Simulation summary

RbBr2F (P4/mmm, No. 123)
functional: r2SCAN+rVV10
net magnetic moment: 0.00 μB per atom

MgBa3Te2F4 (I-4m2, No. 119)
functional: r2SCAN
net magnetic moment: 0.00 μB per atom

Ca3Sr3P2Cl6 (I213, No. 199)
functional: r2SCAN
electronic permittivity by r2SCAN: 3.91

Na3SbTe3 (P213)
functional: r2SCAN+rVV10
formation energy: -0.77 eV per atom

SrBa3B8S16 (P422, No. 89), temperature: 300
functional: r2SCAN
lattice thermal conductivity in its best direction at 300 K by the Boltzmann equation in r2SCAN: 17.00 W/(m K)
mean lattice thermal conductivity with one isotope of each element at 300 K by the Boltzmann equation in r2SCAN: 7.54 W/(m K)
share of the heat-carrying phonons' scattering that is by four-phonon collisions at 300 K by the Boltzmann equation in r2SCAN: 6 %
free path beyond which half of the heat is carried at 300 K by the Boltzmann equation in r2SCAN: 15.7 nm

LaGeI (P-3m1, No. 164)
functional: r2SCAN+rVV10
net magnetic moment: 0.00 μB per atom

CuCeCsS3 (Cmcm, No. 63)
functional: HSE06
calculated least direct gap: 1.89 eV

SnZrSe4 (P2/m, No. 10)
functional: r2SCAN+rVV10
volume: 26.1 Å³ per atom

MgRbBr3 (P4/mbm, No. 127)
functional: time-dependent LDA
main peak of electron energy loss by TDDFT: 20.0 eV

BeP2O6 (P43212, No. 96)
functional: r2SCAN
formation energy: -2.48 eV per atom

scheelite-type BaWO4 (I41/a), temperature: 300
functional: self-consistent phonons (a learned potential corrected by r2SCAN, on DFT's structure as the potential relaxed it when warm)
lowest static frequency in the superlattice at 300 K by SCPH in a potential corrected to r2SCAN: 43 cm⁻¹
static frequency of the softest mode that doubles the cell at 300 K by SCPH in a potential corrected to r2SCAN: 43 cm⁻¹
static frequency of the lowest optical mode at Γ at 300 K by SCPH in a potential corrected to r2SCAN: 62 cm⁻¹
anharmonicity σ at 300 K by SCPH in a potential corrected to r2SCAN: 0.21
volume at 300 K by SCPH in a potential corrected to r2SCAN: 17.05 Å³ per atom
vibrational free energy at 300 K by SCPH in a potential corrected to r2SCAN: 22.9 meV per atom

Ga2Ca3As4 (C2/c, No. 15)
functional: r2SCAN+rVV10
density: 4.31 g/cm³
energy above competing phases: 12 meV/atom
cohesive energy: 3.80 eV/atom

IrMg3H4 (C2/m, No. 12)
functional: r2SCAN
net magnetic moment: 0.00 μB per atom

TiFeSb (F-43m)
functional: r2SCAN
spin polarisation of the current: -92 %
lowest plasma frequency of any direction: 3.17 eV
highest plasma frequency of any direction: 3.17 eV
resistivity times mean free path: 20.8 10⁻¹⁶ Ω m²
resistivity times mean free path, along the best axis: 20.8 10⁻¹⁶ Ω m²
resistivity times mean free path, along the worst axis: 20.8 10⁻¹⁶ Ω m²

BiPb3ScTh3 (P3m1, No. 156)
functional: r2SCAN
density: 9.85 g/cm³
energy above competing phases: 122 meV/atom
cohesive energy: 4.54 eV/atom
states at Fermi level: 0.32 per eV per atom

CuGe2P3 (Imm2, No. 44)
functional: PBEsol, quasi-harmonic to first order
mean linear thermal expansion at 300 K by PBEsol: 6.3 10⁻⁶/K
mean linear thermal expansion from 300 to 1000 K by PBEsol: 7.3 10⁻⁶/K
mean Grüneisen parameter at 300 K by PBEsol: 0.85
thermal pressure coefficient at 300 K by PBEsol: 1.63 MPa/K
experiment: CuGe2P3 (phase not stated): linear thermal expansion coefficient = 8.21 10⁻⁶/K (300 K)

Ir3Zr5N (I4/mcm, No. 140)
functional: r2SCAN
net magnetic moment: 0.00 μB per atom

MgPtSi (Pnma)
functional: r2SCAN+rVV10
net magnetic moment: 0.00 μB per atom

Ag2LaSi2 (I4/mmm, No. 139)
functional: linear response in r2SCAN
electron-phonon coupling λ: 0.24

CsBrClF (Cm)
functional: r2SCAN
volume: 29.9 Å³ per atom

Bi2CdPdO6 (R3)
functional: HSE06
calculated band gap: 1.69 eV

PbBaO2 (C2/c, No. 15)
functional: r2SCAN
volume: 20.0 Å³ per atom

Ga2GeTe (Pmc21, No. 26)
functional: r2SCAN+rVV10
density-of-states mass of the electrons: 0.42 mₑ
electron mass in the lightest direction: 0.21 mₑ
electron mass in the heaviest direction: 0.37 mₑ
electrons' distance to the next band at their edge: 0.29 eV
density-of-states mass of the holes: 0.94 mₑ
hole mass in the lightest direction: 0.59 mₑ

NiSc (Pm-3m, No. 221), wavelength: 555, thickness: 10
functional: PBEsol, for the best-conducting or the mean polarisation
remark: above a zero of ε1 at 1.94 eV that is too damped to count
energy of the lowest plasmon for the best-conducting or the mean polarisation: 12.91 eV

Ti4AlN3 (P63/mmc, No. 194)
functional: r2SCAN, from the optical spectrum
plasma energy of the free electrons: 1.68 eV

LuOI (P4/nmm)
functional: r2SCAN
formation energy: -2.90 eV per atom

Hg2SiTe4 (I-4, No. 82)
functional: HSE06 with spin-orbit coupling
calculated band gap: 0.98 eV

NaCaAs (P4/nmm)
functional: r2SCAN
net magnetic moment: 0.00 μB per atom

PbB2O3F2 (P31m)
functional: DD-r2SCANH with spin-orbit coupling
excess of the least direct gap over the band gap by DD-r2SCANH: 0.22 eV

Cr2N (P-31m)
functional: r2SCAN
formation energy: -0.41 eV per atom
experiment: formation enthalpy = -26.3 kcal/mol (298 K)

Zr3LiC2O2 (R-3m, No. 166), wavelength: 633, thickness: 10
functional: r2SCAN, for the best-conducting or the mean polarisation
energy of the lowest plasmon for the best-conducting or the mean polarisation: 1.42 eV
photon energy at which transitions between bands give an ε2 of 1 for the best-conducting or the mean polarisation: 1.49 eV

LiCsBr2 (P4/nmm, No. 129)
functional: r2SCAN
density: 3.72 g/cm³
cohesive energy: 3.12 eV/atom